## Zr8Au (I4/mmm), (100) surface, 9.5 Å film
mBEEF results
theoretical band gap: 0.0 eV

## Hf3TaSiGe (Aem2)
HISS results
theoretical band gap: 0.0 eV

## Pt3Te2 (R32), (10-11) surface, 14.1 Å film
HSE06 results
theoretical band gap: 0.0 eV

## B2 ScZn (Pm-3m)
HSE06 results
theoretical band gap: 0.0 eV

## TiCu2 (Cmcm)
HSE06 results
theoretical band gap: 0.0 eV

## marrite (AgPbAsS3)
HSE06 results
theoretical band gap: 2.1 eV

## Mn2Ga2Ge (P-3m1)
HSE06 results
theoretical band gap: 0.0 eV

## Sc4ZrCu5 (P4/mmm), (110) surface, 9.0 Å film
HISS results
theoretical band gap: 0.0 eV